Simulation summary

monoclinic K3Sb2 (space group C2/c, #15) was studied in r²SCAN+rVV10, where its unscreened intraband plasma energy equals 1.50 eV, its minimum Drude plasma frequency over polarization directions equals 1.33 eV, its ħω of the lowest plasmon equals 0.96 eV, its width of the transparent region above the plasmon frequency equals 0.51 eV, its solar absorptance of an opaque sample equals 76 % and its T_lum (film thickness 10 nm) equals 81 %.
Within DFT-r2SCAN, orthorhombic Ga9Au2Y3 (space group Immm, #71) is found to have an unscreened intraband plasma energy of 4.26 eV, a minimum Drude plasma frequency over polarization directions of 3.37 eV, a ħω of the lowest plasmon of 14.10 eV, a solar absorptance of an opaque sample of 38 %, a T_lum (film thickness 10 nm) of 15 % and a hyperbolic spectral bandwidth Δ(ħω) of 0.00 eV.
tetragonal Bi4RhNiLa2 (space group P-4m2, #115) was studied in r²SCAN+rVV10, where its unscreened intraband plasma energy equals 4.18 eV, its minimum Drude plasma frequency over polarization directions equals 2.33 eV, its ħω of the lowest plasmon equals 13.61 eV, its −ε1/ε2 at 633 nm equals 0.24, its solar absorptance of an opaque sample equals 41 % and its T_lum (film thickness 10 nm) equals 39 %.
tetragonal RuNb2Ta2 (space group I4/mmm, #139) was studied in DFT-r2SCAN, where its unscreened intraband plasma energy equals 5.65 eV, its minimum Drude plasma frequency over polarization directions equals 3.94 eV, its ħω of the lowest plasmon equals 22.35 eV, its −ε1/ε2 at 633 nm equals 0.23, its solar absorptance of an opaque sample equals 34 % and its T_lum (film thickness 10 nm) equals 16 %.